According to PET-OMat-S (machine-learned potential), ordered Mg0.2Zn0.8S0.2Se0.8 in R3m, No. 160 has a shear modulus (VRH average) of 25.24 GPa, a VRH Young's modulus of 65.62 GPa, a single-crystal elastic constant C11 of 94.18 GPa, a single-crystal elastic constant C12 of 36.87 GPa, a single-crystal elastic constant C13 of 31.31 GPa and a single-crystal elastic constant C33 of 105.0 GPa.

At the Stillinger-Weber (force field) level, CdZn2SeTe2 in P3m1, No. 156 shows a shear modulus (VRH average) of 23.55 GPa, a VRH Young's modulus of 61.88 GPa, a single-crystal elastic constant C11 of 83.78 GPa, a single-crystal elastic constant C12 of 38.97 GPa, a single-crystal elastic constant C13 of 38.55 GPa and a single-crystal elastic constant C33 of 100.4 GPa.

According to SevenNet-l3i5 (machine-learned potential), Fe2Co3Ni3 in P-4m2 has a shear modulus (VRH average) of 88.48 GPa, a VRH Young's modulus of 228.4 GPa, a single-crystal elastic constant C11 of 241.0 GPa, a single-crystal elastic constant C12 of 157.0 GPa, a single-crystal elastic constant C13 of 151.8 GPa and a single-crystal elastic constant C33 of 233.2 GPa.

At the GGA-PBEsol level, ordered Sc0.5Al0.5BN2 in Pm, No. 6 shows a shear modulus (VRH average) of 101.6 GPa, a VRH Young's modulus of 264.0 GPa and a highest Γ-point phonon frequency of the simulation cell of 1019 cm^-1.

According to GGA-PBEsol, cubic indium(III) nitride has a shear modulus (VRH average) of 52.56 GPa, a VRH Young's modulus of 139.6 GPa, a single-crystal elastic constant C11 of 172.8 GPa, a single-crystal elastic constant C12 of 116.8 GPa, a single-crystal elastic constant C44 of 80.01 GPa and a Hill-averaged Poisson ratio of 0.328.

At the PET-OMat-S (machine-learned potential) level, LaCo2Ni2Zn in Ama2, No. 40 shows a shear modulus (VRH average) of 46.13 GPa, a VRH Young's modulus of 122.3 GPa, a highest Γ-point phonon frequency of the simulation cell of 287.0 cm^-1, a mixing enthalpy with respect to P-6m2 LaNi4Zn and P-6m2 LaCo4Zn of 24.42 meV atom⁻¹, a Hill-averaged Poisson ratio of 0.325 and a longitudinal sound speed in the polycrystalline material of 4.680 km s⁻¹.

At the PET-OMat-S (machine-learned potential) level, VReSi4 in C2/m, No. 12 shows a shear modulus (VRH average) of 166.3 GPa and a VRH Young's modulus of 393.8 GPa.

According to GGA-PBE, ordered Ba0.5Sr0.5Zr0.5Ti0.5O3 in F-43m, No. 216 has a shear modulus (VRH average) of 93.44 GPa, a VRH Young's modulus of 234.3 GPa, a highest Γ-point phonon frequency of the simulation cell of 779.4 cm^-1, a Hill-averaged Poisson ratio of 0.254, a longitudinal sound speed in the polycrystalline material of 7.120 km s⁻¹ and a polycrystalline transverse sound velocity of 4.090 km s⁻¹.

According to PET-MAD-S 1.6 (machine-learned potential), K5Ba2Sb3 in I4/mmm has a shear modulus (VRH average) of 8.63 GPa, a VRH Young's modulus of 21.68 GPa, a single-crystal elastic constant C11 of 29.71 GPa, a single-crystal elastic constant C12 of 9.39 GPa, a single-crystal elastic constant C13 of 8.97 GPa and a single-crystal elastic constant C33 of 20.91 GPa.

According to PET-OMat-S (machine-learned potential), IrPd2Ni3Si3 in Amm2 has a shear modulus (VRH average) of 69.06 GPa, a VRH Young's modulus of 185.3 GPa, a highest Γ-point phonon frequency of the simulation cell of 382.3 cm^-1, a mixing enthalpy with respect to P-62m PdNiSi and P-62m IrNiSi of -9.962 meV atom⁻¹, a Hill-averaged Poisson ratio of 0.342 and a longitudinal sound speed in the polycrystalline material of 5.442 km s⁻¹.

At the PET-OMat-S (machine-learned potential) level, HfTaNbC3 in I4mm, No. 107 shows a shear modulus (VRH average) of 178.4 GPa, a VRH Young's modulus of 440.1 GPa, a single-crystal elastic constant C11 of 505.7 GPa, a single-crystal elastic constant C12 of 200.7 GPa, a single-crystal elastic constant C13 of 119.6 GPa and a single-crystal elastic constant C33 of 584.0 GPa.

At the PET-MAD-S 1.6 (machine-learned potential) level, VWN2 in Pmm2, No. 25 shows a shear modulus (VRH average) of 178.6 GPa, a VRH Young's modulus of 450.9 GPa and a Hill-averaged Poisson ratio of 0.263.

At the AM05 level, NaAgLi2Se2 in P-4m2 shows a shear modulus (VRH average) of 14.84 GPa and a VRH Young's modulus of 39.27 GPa.

According to PET-OMat-S (machine-learned potential), ordered Na3BSe2.5S0.5 in P1, No. 1 has a shear modulus (VRH average) of 10.15 GPa, a VRH Young's modulus of 24.87 GPa, a highest Γ-point phonon frequency of the simulation cell of 779.1 cm^-1, a mixing enthalpy with respect to C2/c Na3BS3 and C2/c Na3BSe3 of 0.248 meV atom⁻¹, a Hill-averaged Poisson ratio of 0.225 and a longitudinal sound speed in the polycrystalline material of 3.145 km s⁻¹.

According to GGA-PBEsol, ordered In0.5Al0.25Ga0.25As0.75Sb0.25 in Pm, No. 6 (remark: doubtful) has a shear modulus (VRH average) of 28.19 GPa, a VRH Young's modulus of 72.57 GPa, a Hill-averaged Poisson ratio of 0.287, an estimated Vickers hardness (empirical correlation) of 4.256 GPa, a longitudinal sound speed in the polycrystalline material of 4.253 km s⁻¹ and a polycrystalline transverse sound velocity of 2.324 km s⁻¹.

At the Stillinger-Weber (force field) level, ordered HgS0.5Se0.25Te0.25 in Cm, No. 8 shows a shear modulus (VRH average) of 19.04 GPa, a VRH Young's modulus of 51.28 GPa, a Hill-averaged Poisson ratio of 0.347, a longitudinal sound speed in the polycrystalline material of 3.182 km s⁻¹, a polycrystalline transverse sound velocity of 1.540 km s⁻¹ and a Debye temperature derived from elastic moduli of 170.2 K.

At the PET-OMat-S (machine-learned potential) level, Si4Ge3C in P-43m shows a shear modulus (VRH average) of 50.60 GPa, a VRH Young's modulus of 128.1 GPa, a mixing enthalpy with respect to F-43m SiGe and F-43m SiC of 251.9 meV atom⁻¹, a Hill-averaged Poisson ratio of 0.266, an estimated Vickers hardness (empirical correlation) of 7.641 GPa and a longitudinal sound speed in the polycrystalline material of 6.415 km s⁻¹.

At the MACE-MPA-0 (machine-learned potential) level, ordered Hf0.5Zr0.5N in P-6m2, No. 187 shows a shear modulus (VRH average) of 150.2 GPa, a VRH Young's modulus of 375.1 GPa, a single-crystal elastic constant C11 of 462.8 GPa, a single-crystal elastic constant C12 of 139.0 GPa, a single-crystal elastic constant C13 of 131.9 GPa and a single-crystal elastic constant C33 of 507.4 GPa.

At the EAM (force field) level, Fe2PtPd in Pmmm, No. 47 shows a shear modulus (VRH average) of 57.69 GPa, a VRH Young's modulus of 156.9 GPa, a Hill-averaged Poisson ratio of 0.360, a longitudinal sound speed in the polycrystalline material of 4.475 km s⁻¹, a polycrystalline transverse sound velocity of 2.091 km s⁻¹ and a Debye temperature derived from elastic moduli of 298.1 K.

According to PET-OMat-S (machine-learned potential), Sn3Si4Ge7 in R3m, No. 160 has a shear modulus (VRH average) of 35.10 GPa, a VRH Young's modulus of 86.90 GPa, a single-crystal elastic constant C11 of 104.2 GPa, a single-crystal elastic constant C12 of 30.03 GPa, a single-crystal elastic constant C13 of 28.34 GPa and a single-crystal elastic constant C33 of 116.0 GPa.

Experiment gives NaCl (Fm-3m) a shear modulus of 14.7 GPa (halite, 298 K), a Young's modulus of 39.98 GPa (single crystal), a C11 of 48.7 GPa (halite, single crystal), a C12 of 12.4 GPa (single crystal, 298 K, adiabatic), a C44 of 12.6 GPa (rocksalt, single crystal, adiabatic) and a Poisson's ratio of 0.252 (halite). According to SevenNet-l3i5 (machine-learned potential), rock salt NaCl in Fm-3m, No. 225 has a shear modulus (VRH average) of 13.83 GPa, a VRH Young's modulus of 34.96 GPa, a single-crystal elastic constant C11 of 46.40 GPa, a single-crystal elastic constant C12 of 13.91 GPa, a single-crystal elastic constant C44 of 12.41 GPa and a Hill-averaged Poisson ratio of 0.265.

According to SevenNet-0 (machine-learned potential), AgCuCl2 in P3m1 has a shear modulus (VRH average) of 7.02 GPa, a VRH Young's modulus of 19.96 GPa, a single-crystal elastic constant C11 of 47.61 GPa, a single-crystal elastic constant C12 of 34.24 GPa, a single-crystal elastic constant C13 of 39.33 GPa and a single-crystal elastic constant C33 of 76.74 GPa.

At the PET-OMat-S (machine-learned potential) level, Na2In3SnPb2 in Pmmm, No. 47 shows a shear modulus (VRH average) of 13.77 GPa, a VRH Young's modulus of 36.12 GPa, a highest Γ-point phonon frequency of the simulation cell of 156.8 cm^-1 and a mixing enthalpy with respect to Pmmm Na2In3Pb3 and Pmmm Na2In3Sn3 of -0.750 meV atom⁻¹.

At the r²SCAN level, Y4BiSb3 in Pm-3m shows a shear modulus (VRH average) of 39.46 GPa, a VRH Young's modulus of 97.77 GPa, a mixing enthalpy with respect to Fm-3m YBi and Fm-3m YSb of 2.945 meV atom⁻¹, a Hill-averaged Poisson ratio of 0.239, a longitudinal sound speed in the polycrystalline material of 4.250 km s⁻¹ and a polycrystalline transverse sound velocity of 2.489 km s⁻¹.